First-principles data

## orthorhombic Cs2CdSe2 (space group Ibam, #72)
MACE-MPA-0 (machine-learned potential) results
formation energy per atom: -1.03 eV atom⁻¹

## Ga2AlPSb2 (space group P3m1)
PET-OMat-S (machine-learned potential) results
formation energy per atom: -0.17 eV atom⁻¹